Computed values

DFT (r2SCAN) predicts that Rh3Zn2Sn (P4/mmm) has a N(E_F) including spin-orbit coupling of 0.24 per eV per atom.
DFT (r2SCAN) gives Y3RhIr2Sn3 (P-62m) a N(E_F) including spin-orbit coupling of 0.48 per eV per atom.
DFT (r2SCAN) predicts that CuRhIrS4 (Imma) has a N(E_F) including spin-orbit coupling of 0.53 per eV per atom and a cohesive energy including spin-orbit coupling of 4.44 eV atom⁻¹.
DFT (r2SCAN) gives Fe4Pt5Al (P4/mmm) a N(E_F) including spin-orbit coupling of 0.50 per eV per atom and a cohesive energy including spin-orbit coupling of 5.24 eV atom⁻¹.
r2SCAN+rVV10 predicts that Rb2CeSnTe4 (P2/m) has a N(E_F) including spin-orbit coupling of 0.58 per eV per atom.
DFT (r2SCAN) gives W2RhPt6 (C2/m) a N(E_F) including spin-orbit coupling of 0.81 per eV per atom and a cohesive energy including spin-orbit coupling of 5.89 eV atom⁻¹.
DFT (r2SCAN) predicts that SrYAu2Zn2 (P-3m1) has a N(E_F) including spin-orbit coupling of 0.52 per eV per atom.
DFT (r2SCAN) gives ScMgPt2Ga4 (Amm2) a N(E_F) including spin-orbit coupling of 0.34 per eV per atom.